{"compound": "isolated Ru adatom on a pseudomorphic Ni monolayer on Cu(100)", "method": "DFT-PBEsol", "remark": "the adatom is metastable, as it's lower once it enters or rearranges the surface; the added element's arrangement is assumed", "ΔEex (exchange with a surface atom) [eV]": -0.075}